Task: estimate the r2SCAN meta-GGA result for PtScZn2 (space group Fm-3m, #225).
Answer: Sc 3d PDOS at EF (states/eV/Sc atom) 0.72, Pt 5d PDOS at EF (states/eV/Pt atom) 0.18 and Zn 3d PDOS at EF (states/eV/Zn atom) 0.008

Q: What does r2SCAN meta-GGA give for GePd8Sb2 (space group C2/m, #12)?
A: The ε1 at 633 nm is -5.4 and the dielectric loss factor ε″ at 633 nm wavelength is 17.

Task: estimate the r2SCAN meta-GGA result for AuPd2Zn9 (space group P4/mmm, #123).
Answer: Im ε_inter at ħω = 3 eV 8.4 and Im ε_inter at ħω = 5 eV 6.0

Task: estimate the r2SCAN+rVV10 result for CsGaSe2-mC64 (space group C2/c).
Answer: electron effective mass m* 0.27 m_e

Task: estimate the r2SCAN+rVV10 result for C15H11ClN2O3 (space group P-1, #2).
Answer: DOS effective mass md* of the conduction band 7.6 m_e, electron effective density of states (Nc) at room temperature 5.2e+20 cm⁻³, gap to the next-higher conduction band 0.00 eV, valence band DOS mass 16 m_e, effective density of states at the valence band edge at room temperature 1.6e+21 cm⁻³ and energy separation between the two highest valence bands 0.11 eV

Q: What does r2SCAN meta-GGA give for IO6SrY (space group P-31c, #163)?
A: The hole eff. mass (ab plane) is 5.3 m_e and the mh* (∥ c) is 11 m_e.

Q: What does r2SCAN meta-GGA give for Ca3Sn3Zn2 (space group Cmcm, #63)?
A: The DOS at the Fermi level is 0.18 per eV per atom.

Task: estimate the r2SCAN+U result for CoNa4O6Te (space group P2/c, #13).
Answer: ΘCW 4.5 K

Task: estimate the r2SCAN meta-GGA result for Mo3Rh4 (space group Immm, #71).
Answer: absorption cross section per particle volume (C_abs/V) for a small sphere immersed in water, 400 to 700 nm 7.1 μm²/μm³ and absorption cross section per particle volume (C_abs/V) for a small sphere immersed in water, 700 to 1350 nm 2.6 μm²/μm³

Task: estimate the r2SCAN meta-GGA result for CsO8S2Tc (space group P-3, #147).
Answer: in-plane electron effective mass m*ab 7.0 m_e

Q: What does r2SCAN meta-GGA give for Ca3MoO6 (space group R-3, #148)?
A: The shear modulus is 51.5 GPa, the E-modulus is 135 GPa, the Poisson's ratio (μ) is 0.31, the mass density is 3.76 g/cm^3, the bulk modulus (K) is 117 GPa and the universal anisotropy is 0.27.

Task: estimate the r2SCAN+rVV10 result for half-Heusler BiLaPd.
Answer: dNN(La–Pd) 2.98 angstrom and dNN(Pd–Bi) 2.98 angstrom

Q: What does r2SCAN+SOC give for AgBiCaTe3 (space group P21/m, #11)?
A: The valence-band spin splitting is 0.00 meV, the k-linear spin-splitting coefficient of the valence band is 0.00 eV Å, the CB spin splitting is 0.00 meV and the k-linear conduction-band spin-splitting coefficient is 0.00 eV Å.

Q: What does r2SCAN meta-GGA give for AcO12Pa3Rb4 (space group Im-3m, #229)?
A: The unscreened plasma frequency is 2.38 eV, the rms band velocity at the Fermi level is 3.08 ×10⁵ m/s, the λ × ρ0 is 29.4 ×10⁻¹⁶ Ω m² and the transport spin polarization Pt is -25 %.

Task: estimate the r2SCAN meta-GGA result for InMgO4Rh (space group P4122, #91).
Answer: mean atoms-in-molecules (AIM) basin volume for Mg 5.5 Å^3, mean atoms-in-molecules (AIM) basin volume for In 11.3 Å^3, mean atoms-in-molecules (AIM) basin volume for Rh 11.8 Å^3 and mean atoms-in-molecules (AIM) basin volume for O 13.7 Å^3

Q: What does r2SCAN meta-GGA give for Cu2MnS4Si (space group I-42m, #121)?
A: The elastic constant C11 is 111 GPa, the elastic constant C12 is 74.9 GPa, the elastic constant C13 is 67.4 GPa, the elastic constant C33 is 105 GPa, the elastic constant C44 is 41.4 GPa and the elastic constant C66 is 43.9 GPa.

Task: estimate the r2SCAN+U result for NaCrV2O7 (space group C2).
Answer: chromium 3d occupation number per atom 4.0, centroid of the occupied Cr 3d PDOS (E_VBM = 0) -2.25 eV, vanadium 3d occupation number per atom 2.9, centroid of the occupied V 3d PDOS (E_VBM = 0) -4.05 eV, oxygen 2p occupation number per atom 4.8 and centroid of the occupied O 2p PDOS (E_VBM = 0) -3.10 eV

Q: What does r2SCAN meta-GGA give for As2AuGe (space group I-42d, #122)?
A: The Im ε_inter at ħω = 3 eV is 11 and the Im ε_inter at ħω = 5 eV is 8.4.

Task: estimate the r2SCAN+U result for GeO24P6Ti4 (space group R3, #146).
Answer: DOS effective mass md* of the conduction band 19 m_e, electron effective density of states (Nc) at room temperature 2e+21 cm⁻³, gap to the next-higher conduction band 0.04 eV, mh* 10 m_e, valence band DOS mass 6.2 m_e and effective density of states at the valence band edge at room temperature 3.9e+20 cm⁻³

Q: What does r2SCAN meta-GGA give for PdPt2Cu (space group R-3m)?
A: The total DOS at the Fermi energy calculated with SOC is 1.07 per eV per atom.

Task: estimate the r2SCAN meta-GGA result for Bi2Pt4Sb2Ti3 (space group I-42m, #121).
Answer: absolute value of eQV_zz/h at the antimony nucleus 114 MHz and Sb NQR frequency ν_NQR (highest line) 34.2 MHz

Q: What does r2SCAN meta-GGA give for IrLa2Rh (space group Amm2, #38)?
A: The unscreened plasma frequency is 2.41 eV, the rms band velocity at the Fermi level is 4.62 ×10⁵ m/s, the λ × ρ0 is 42.0 ×10⁻¹⁶ Ω m², the lowest free-carrier plasma energy is 1.91 eV, the plasma frequency along the direction where it is highest is 3.11 eV and the ρ0λ along the best axis is 29.1 ×10⁻¹⁶ Ω m².

Q: What does r2SCAN meta-GGA give for Cu6Zn3Si (space group P21/m)?
A: The unscreened plasma frequency is 6.11 eV, the rms band velocity at the Fermi level is 8.17 ×10⁵ m/s, the λ × ρ0 is 11.5 ×10⁻¹⁶ Ω m², the lowest free-carrier plasma energy is 5.10 eV, the plasma frequency along the direction where it is highest is 7.09 eV and the ρ0λ along the best axis is 8.64 ×10⁻¹⁶ Ω m².

Q: What does r2SCAN meta-GGA give for AlO6PtRh (space group P-31c, #163)?
A: The ρ × λ (worst axis) is 44.6 ×10⁻¹⁶ Ω m² and the transport spin polarization Pt is -100 %.